Computed values

At the DD-r2SCAN + one-dimensional multiphonon theory with HSE06 coupling level, a carbon dopant on an oxygen site in baddeleyite-type HfO2 (O site with 4 Hf ligands, mean bond length 2.20 Å, net spin moment 0 μB when the charge is 0 and 1 μB when it is -1) (remark: one charge is never the lowest (negative U); a lower electronic state was found; one vibration describes it poorly; from an extrapolated curve; near or past the s-wave limit, so it only shows fast capture; such values missed their lab check badly, and real capture can be far faster) shows a σn (direct multiphonon, 300 K, q = 0) of 3e-14 cm².
According to PBEsol, Mg on Ir's site at the 1/2⟨110⟩ edge dislocation in Ir (Fm-3m) (Burgers vector 1/2⟨110⟩, line along ⟨112⟩, glide plane (111), one defect per 9.4 Å of line) (remark: the same calculation in r2SCAN missed its lab check in other metals) has a binding energy to the dislocation (positive = attractive) of 0.77 eV.
At the HSE06 on r2SCAN geometries level, an O atom (bonded to 1 In and 3 Zn; 2.91 Å from the defect) at interstitial H (charge -1; as H on metal; nearest metals Zn at 1.6 Å, Zn at 1.7 Å, Zn at 2.4 Å, Zn at 2.6 Å and Zn at 3.1 Å) in amorphous InZnO_x (In/Zn = 1/5) (remark: such values missed their lab check; a learned potential made the glass; usually not the lowest form at this charge) shows a ¹⁷O NMR quadrupolar coupling parameter C_Q of -2.83 MHz.
According to optB88-vdW//r2SCAN+rVV10, the reaction O-[C5H13O2Si]* + MoO2Cl2 → O-MoOCl2(O[C5H13O2Si])* at a full inhibitor layer of trimethoxy(propyl)silane (bound by Si(nPr)(OMe)3 + H* → SiC5H13O2* + CH4O; 2.8 per nm²), less one molecule per cell, on a-SiO2 (4.1 OH/nm²) (1.45 nm² of surface per supercell) (remark: not checked against measurements; from a constrained structure, not a true saddle; one patch of a glass that a learned potential made; the slab has a lower form; the true top may be higher) has a TS energy relative to separated reactants of 0.48 eV and an Ea from the adsorbed state of 1.41 eV.
At the r2SCAN ΔSCF on r2SCAN+rVV10 geometries level, a C atom (bonded to 3 C and Ru) of intact adsorbed Ru(EtCp)2 on bare W(110) (coverage 0.88 per nm²) (remark: its lab check passed, but had no case like this; partly dissociated, with a bond stretched by over 18%) shows a BE(C 1s) relative to the Fermi edge with single-line experimental calibration of 284.66 eV.
At the transition-state theory on r2SCAN+rVV10 level, the reaction Si-CH3 + H2O → Si-OH + CH4 of one molecule with one Si-CH3 bond in organosilicate glass (SiCOH) with one methyl group to three Si (modelled as Si30C10O55H30) (at one 1.83 Å bond picked for a low transition state, with the attacked Si bonded to 3 O and 1 C, and the leaving C to 3 H and 1 Si at angles of 109°, 111° and 113° to the bond) (remark: not checked against measurements; the glass is a bond-switching model; may be several orders of magnitude too high; no tunnelling or back reaction) shows a log10 of the rate constant in s⁻¹ from the pre-reaction complex at 25 °C of -16.9 and a log10 of the reaction rate per bond in s⁻¹ at 25 °C, in equilibrium with the gas at 1 bar of -18.3.
At the LAK + Landauer transport level, Ni at the symmetric tilt GB in hcp Ru with boundary plane (10-11) and tilt axis [1-210] (substitutional (Ru replaced), solute loading 7.6 atoms per nm²) (remark: the same calculation in r2SCAN missed its lab check on pure metals' clean boundaries; may not be converged) shows a ΔγGB (specific resistance change from the clean GB) of 0.076 fΩ m², a RA of 0.364 fΩ m², a mean electron reflection probability of 37.2 % and a Landauer conductance per unit area of 1.022 ×10¹⁵ S/m².
At the PBE0-D3(BJ)//ωB97X-D3(BJ) level, the gas-phase reaction WCl5 + Si(NH2)4 → W(NHSi(NH2)3)Cl4 + HCl (second reactant: a molecular model of an amino group; surface modeled: silicon nitride) (remark: not checked against measurements; the new group bends back onto the metal, which a surface may not allow; strong spin-orbit coupling is left out) shows a heat of reaction ΔH at 298 K of -72.2 kJ/mol.
At the HSE06 level, Sr/Hf co-substituted wurtzite GaN with cation-site fractions of 25% Sr and 25% Hf (fully relaxed, single Ga24Sr12Hf12N48 SQS, single domain) (remark: the same calculation in r2SCAN+rVV10 missed its lab check; uncertain, as one strain is very soft) shows a piezoelectric tensor component d33 of 16.5 pm/V, a piezoelectric tensor component d31 of -6.4 pm/V and a piezoelectric tensor component d15 of -4.4 pm/V.
According to LDA on r2SCAN+rVV10 geometries, (001)-oriented polar orthorhombic Hf0.5Zr0.5O2 (space group Pca2_1) between short-circuited (110)-oriented molybdenum electrodes (bcc Mo strained to fit an ordered-alloy film of 8 cation layers, sharp interfaces, single domain, P defined relative to cubic fluorite, top-electrode interface with 100% Y substitution in the outermost cation layer and 1/2 O removed per substituent, poled toward the top electrode) (remark: not checked against measurements) has an electric field across the film thickness (negative when opposing the polarisation) of -3.2 MV/cm.
According to PBEsol on r2SCAN+rVV10 geometries, a short-circuited TiB2(0001)/HfO2(001)/TiB2(0001) capacitor with a polar Pca2_1 film and B-terminated electrodes (thickness 8 cation planes, AlB2-structured TiB2 strained in plane to the ferroelectric, atomically sharp interfaces, monodomain, polarization with respect to the cubic fluorite phase) (remark: not checked against measurements) has an electric field across the film thickness (negative when opposing the polarisation) of 2.7 MV/cm.
At the r2SCAN level, an O atom (bonded to 1 In, 1 Ga and 2 Zn; 3.33 Å from the defect) at interstitial H (charge -1; as a hydroxyl; nearest metals Ga at 2.6 Å, Ga at 2.7 Å, Zn at 2.8 Å, In at 2.9 Å and In at 3.0 Å) in low-density non-crystalline InGaZnO4 (mass density 5.53 g/cm³) (remark: such values missed their lab check; a learned potential made the glass; metals trap two of the electrons, and in HSE06 such forms are almost never as stable as charge +1; includes a lasting rearrangement of the glass; the sign means little, as η is near 1) shows a ¹⁷O NMR quadrupolar coupling parameter C_Q of 2.43 MHz and an EFG asymmetry parameter η of 0.91.
At the r2SCAN + T-matrix and Boltzmann transport level, Ta on Ga's site in wurtzite GaN (P63mc) (charge +2, no free-carrier scattering, 1e20 defects/cm³) (remark: this method missed its lab check on dopants that give free carriers; the defect's scattering is probably a little low) shows an average inverse phonon lifetime due to defects at 1 THz of 0.17 ns⁻¹, an average inverse phonon lifetime due to defects at 1.5 THz of 0.99 ns⁻¹, an average inverse phonon lifetime due to defects at 2 THz of 3.9 ns⁻¹, an average inverse phonon lifetime due to defects at 3 THz of 50 ns⁻¹, an average inverse phonon lifetime due to defects at 4 THz of 87 ns⁻¹ and an average inverse phonon lifetime due to defects at 6 THz of 47 ns⁻¹.
At the HISS level, N on O's site in amorphous In-Ga oxide (In:Ga = 3:1) (at an O site originally bonded to Ga at 1.93 Å, In at 2.14 Å, In at 2.16 Å, In at 2.27 Å) (remark: a learned potential made the glass; not checked against measurements, and a related check on crystals missed; a single hole may be bound too weakly; one site in one model) shows a correlation energy U of -0.92 eV.
According to ωB97M-V/SMD//B3LYP-D4 with no outer waters, [Cu(CH3S)(H2O)2]⁰(aq) (distorted T-shaped, singlet, ligand bound by 1 thiol S; ligand, in any protonation state: methanethiolate) has an E_HOMO of -7.638 eV, an energy of the lowest unoccupied molecular orbital (which may be diffuse) of 0.613 eV, an implicit solvation energy of -105.8 kJ/mol and a μ of 11.08 D.
According to rev-vdW-DF2, loss of one N atom from adsorbed CH3N to the surface, forming CH3* and N*, on Al-terminated Al3Ta(110) (remark: this method missed its lab check) has a barrier height from the adsorbed reactant to the transition state of 2.06 eV.
According to ωB97M-V//ωB97X-D3(BJ), the gas-phase dissociation RuCl2(OH)⁻ → RuCl(OH)⁻ + Cl (remark: not checked against measurements) has a 0 K dissociation energy of 3.58 eV.
At the r2SCAN level, an In atom (bonded to 6 O; 3.78 Å from the defect) at an O vacancy holding two H (charge +2; as one H on metal and a hydroxyl; the missing O was bonded to 4 In; nearest metals In at 2.0 Å, In at 2.1 Å, In at 2.7 Å, In at 2.8 Å and In at 3.8 Å) in glassy In2O3 (remark: such values missed their lab check, which had only other elements; a learned potential made the glass) shows a ¹¹⁵In C_Q of 155 MHz and an EFG asymmetry parameter η of 0.14.
According to r2SCAN, an O atom (bonded to 3 In and 1 Zn; 3.09 Å from the defect) at an O vacancy holding one H (charge +1; as H on metal; the missing O was bonded to 3 In and 1 Ga; nearest metals Ga at 1.9 Å, In at 2.2 Å, In at 2.4 Å, In at 2.5 Å and Ga at 3.4 Å) in amorphous mixed oxide of indium, gallium and zinc in the atomic proportions 2:1:2 (remark: such values missed their lab check; a learned potential made the glass) has a ¹⁷O NMR quadrupolar coupling parameter C_Q of 3.29 MHz and an EFG asymmetry parameter η of 0.15.
At the HSE06 (relaxed in HSE06) + transition-state theory with r2SCAN prefactors level, vacant O site in amorphous Ga2O3 (sample #5, 180 atoms) (remark: a learned potential made the glass; not checked against measurements) shows a defect diffusivity at 100 °C in charge state +2, as log10(D in cm²/s) of -27.8, a defect diffusivity at 200 °C in charge state +2, as log10(D in cm²/s) of -21.9, a defect diffusivity at 300 °C in charge state +2, as log10(D in cm²/s) of -18.1 and a defect diffusivity at 400 °C in charge state +2, as log10(D in cm²/s) of -15.5.
According to PBEsol + Boltzmann transport with a constant mean free path, orthorhombic La5Ni2Al3 (No. 63) (crystal structure from r²SCAN, cell edges b, c, a in order of increasing length) (remark: the same calculation in r2SCAN missed its lab check; the mean Hall coefficient's sign depends on the scattering that is assumed) has an ordinary RH at 295 K (H ∥ a, low-field limit, negative if electron-like) of 1.09 ×10⁻¹⁰ m³/C, a low-field ordinary Hall constant at 295 K for a field applied along the b direction (positive if hole-like) of -0.577 ×10⁻¹⁰ m³/C, an ordinary Hall resistivity per unit field ρH/B at 295 K for weak B along c (negative for electron-like conduction) of 3.45 ×10⁻¹⁰ m³/C and a directionally averaged low-field Hall coefficient R0 at T = 295 K of 1.32 ×10⁻¹⁰ m³/C.
According to DLPNO-CCSD(T)/CBS//B3LYP-D4 plus ωB97M-V/SMD solvation with no outer waters, the aqueous equilibrium [As(OH)3] + H3PO4 ⇌ [As(H2PO4)(OH)2] + H2O (ligand, in any protonation state: phosphate) (remark: not checked against measurements, and ωB97M-V/SMD's mean absolute error on binding constants is 8.1 log units) has a log10(Keq) at T = 25 °C of 0.5.
At the r2SCAN+rVV10 level, wurtzite Al0.75Sc0.25N with 6.25% Mg on the cation sublattice compensated by V_N on 2.08% of N sites (stress-free, Al33Sc12Mg3N47 SQS supercell, one configuration) shows a volumetric mass density of 3.281 g/cc, an ω_eff,⊥ of the polar phonons (⊥ c) of 610 cm⁻¹ and an effective frequency of polar phonons polarized along c of 484 cm⁻¹.
At the HSE06 level, an interstitial palladium atom in A-La2O3 (remark: a lower state may be missing; less sure for a partly filled d or f shell; r2SCAN misplaces the host's 4f levels; the host's gap may be too narrow; this method missed its lab check) shows a charge-state transition level (2+/4+) referenced to the VBM of 1.00 eV, a charge-state transition level (2+/4+) under the CBM of 4.28 eV, a charge-state transition level (1+/2+) referenced to the VBM of 2.11 eV, a charge-state transition level (1+/2+) under the CBM of 3.16 eV, a charge-state transition level (0/1+) referenced to the VBM of 2.59 eV and a charge-state transition level (0/1+) under the CBM of 2.69 eV.
According to HSE06 on r2SCAN+rVV10 geometries, Zn/Ti co-substituted wurtzite GaN with cation-site fractions of 4.17% Zn and 4.17% Ti (cell relaxed to zero stress, single Ga44Zn2Ti2N48 SQS, all units switched together via the layered hexagonal phase) (remark: not checked against measurements) has an activation barrier for ferroelectric switching of 437.9 meV per formula unit.
At the a collision-limit estimate on PBE0-D3(BJ) level, the gas-phase reaction PMe2(OEt) → PMe2 + OEt (remark: not checked against measurements) shows a common logarithm of an upper bound on the high-pressure-limit rate constant in s⁻¹ at 200 °C of -16.5, a common logarithm of an upper bound on the high-pressure-limit rate constant in s⁻¹ at 300 °C of -10.1 and a common logarithm of an upper bound on the high-pressure-limit rate constant in s⁻¹ at 400 °C of -5.7.
According to B2GP-PLYP-D3(BJ)//ωB97X-D3(BJ), the gas-phase ion-pair formation e⁻ + SnMeBr → SnBr⁺ + CH3⁻ + e⁻ (remark: not checked against measurements) has a thermochemical onset at 0 K of 9.39 eV.
At the r2SCAN+rVV10 level, an O atom (bonded to 3 Co of the surface) of reacted N2O (split into N2 (on Co) and O (on Co)) on Co(0001) (clean surface) (coverage = 1.19/nm2) (remark: other products may be lower) shows a minimum adsorbate–substrate bond length d(O–Co) of 1.85 Å, a length of the longest bond from oxygen to surface cobalt of 1.86 Å and a vertical offset Δz from the highest non-H atom of the pre-adsorption surface of 1.2 Å.
At the PBE0-D3(BJ)//ωB97X-D3(BJ) level, gaseous MoH2F (name: fluorodihydridomolybdenum) (remark: not checked against measurements) shows a vertical ionization energy of 9.14 eV, an adiabatic ionization energy (rearranged cation) of 8.19 eV, a vertical electron affinity of 0.68 eV, an electron affinity (adiabatic) of 1.41 eV and a vertical detachment energy of the anion of 2.12 eV.
At the r2SCAN+rVV10//rev-vdW-DF2 level, solid Hf(C8H13O3)2(OiPr)2 (C8H13O3 has SMILES CC([O-])=CC(=O)OC(C)(C)C) (molecular crystal, sp. gr. C2/c, Z(primitive) = 2) (remark: the same calculation in rev-vdW-DF2 missed its lab check on differences between like compounds; melting and decomposition are ignored; a very soft mode may overstate the entropy and pressure) shows a decimal logarithm of the saturated vapour pressure in Pa at 25 °C of -5.0, a decimal logarithm of the saturated vapour pressure in Pa at 100 °C of -0.1, a decimal logarithm of the saturated vapour pressure in Pa at 150 °C of 2.2, a decimal logarithm of the saturated vapour pressure in Pa at 200 °C of 4.0 and an equilibrium sublimation temperature at p = 1 Torr of 420 K.
At the rev-vdW-DF2 level, the band of the antisymmetric C-H stretch of CH3 bonded to N (the highest in wavenumber of 3 such; one mode per cell) at the reacting site after the step N-H* + HfCp(NMe2)3 → N-Hf(C5H5)(NMe2)2* + HNMe2 on β-Si3N4(0001) (NH2: 6.0 nm⁻², NH: 6.0 nm⁻²) (computational cell 1.5 nm² in area) (remark: the product may have lower forms) shows a mean internuclear distance r of the bonds taking part in the stretch of 1.100 Å.
According to LDA, Pca21-phase HfO2 doped with 12.5% Y and 6.25% Si (cation-site basis) and containing 3.12% compensating O vacancies (O-site basis) (cell and ions relaxed to zero stress, single Hf26Y4Si2O62 SQS cell, single-domain state, 1 along the long axis, 3 along P measured from the fluorite phase) (remark: not checked against measurements) has a piezoelectric constant e31 of -1.42 C m⁻², a piezoelectric constant e32 of -1.41 C m⁻², a piezoelectric constant e15 of -0.01 C m⁻² and a piezoelectric constant e24 of 0.77 C m⁻².